Simulation summary

rhombohedral BaCuGa4Pt2 in R-3m by r2SCAN meta-GGA -> states at the Fermi level 0.40 per eV per atom
tetragonal Co4Ir2NiRh in P4/mmm by r2SCAN meta-GGA -> states at the Fermi level 0.78 per eV per atom
cubic MnNiRhSn in F-43m by r2SCAN meta-GGA -> states at the Fermi level 0.83 per eV per atom
orthorhombic InPdSn in Fmmm by r2SCAN meta-GGA -> states at the Fermi level 0.38 per eV per atom
trigonal Ni8Sc3Sn in P3m1 by r2SCAN meta-GGA -> states at the Fermi level 0.66 per eV per atom
tetragonal Fe3Hf2Ti in P4/mmm by r2SCAN meta-GGA -> states at the Fermi level 0.31 per eV per atom
orthorhombic Al3Ni4Sc2 in Cmce by r2SCAN meta-GGA -> states at the Fermi level 0.55 per eV per atom
tetragonal Au5Cu4Pd in P4/mmm by r2SCAN meta-GGA -> states at the Fermi level 0.28 per eV per atom
tetragonal Ca5CdCu2 in I4/mcm by r2SCAN meta-GGA -> states at the Fermi level 0.65 per eV per atom
trigonal AlO6PbTe in P-31c by r2SCAN meta-GGA -> states at the Fermi level 0.24 per eV per atom
Ta5Ni4As4 in I4/m by r2SCAN meta-GGA -> states at the Fermi level 0.39 per eV per atom
V3PdAg in I4mm by r2SCAN meta-GGA -> states at the Fermi level 0.79 per eV per atom
orthorhombic B3MgV in Cmcm by r2SCAN meta-GGA -> states at the Fermi level 0.15 per eV per atom
monoclinic AuPtZn in P2/m by r2SCAN meta-GGA -> states at the Fermi level 0.22 per eV per atom
rhombohedral Ca2RhSi in R3m by r²SCAN+rVV10 -> states at the Fermi level 0.70 per eV per atom
orthorhombic ordered Hf0.5Ti0.5Au3 in Pmm2 by r2SCAN meta-GGA -> states at the Fermi level 0.40 per eV per atom
tetragonal Au2GaPd6 in P42/mnm by r2SCAN meta-GGA -> states at the Fermi level 0.42 per eV per atom
GdAg2Si2 in I4/mmm by r2SCAN meta-GGA -> states at the Fermi level 0.20 per eV per atom
Ba2Pt4InAs3 in P-4m2 by r2SCAN meta-GGA -> states at the Fermi level 0.58 per eV per atom
rhombohedral Mg3OSc6 in R-3m by r2SCAN meta-GGA -> states at the Fermi level 0.85 per eV per atom
rhombohedral Ga5Rh9Y4 in R-3m by r2SCAN meta-GGA -> states at the Fermi level 0.47 per eV per atom
trigonal HfNbTa4 in P-3m1 by r2SCAN meta-GGA -> states at the Fermi level 1.38 per eV per atom
orthorhombic O5Sr2Ti2 in Pbam by r²SCAN+U -> states at the Fermi level 0.011 per eV per atom
monoclinic AgBi3Sr3 in C2/m by r²SCAN+rVV10 -> states at the Fermi level 0.11 per eV per atom
CaAg10In2 in Fmmm by r2SCAN meta-GGA -> states at the Fermi level 0.29 per eV per atom
monoclinic In3N3Y4Zr2 in C2/c by r2SCAN meta-GGA -> states at the Fermi level 0.45 per eV per atom
monoclinic La6P2Sb3Te in C2/m by r²SCAN+rVV10 -> states at the Fermi level 0.22 per eV per atom
orthorhombic Cu2GaLaNi in Imm2 by r2SCAN meta-GGA -> states at the Fermi level 0.51 per eV per atom
Ti2Au3Zn in P-3m1 by r2SCAN meta-GGA -> states at the Fermi level 0.57 per eV per atom
TiRh6Ir in Fm-3m by r2SCAN meta-GGA -> states at the Fermi level 0.73 per eV per atom
tetragonal AuMg6Pd2 in P42/mnm by r2SCAN meta-GGA -> states at the Fermi level 0.28 per eV per atom
Ruddlesden-Popper Fe3O10Sr4 by r²SCAN+U -> states at the Fermi level 0.10 per eV per atom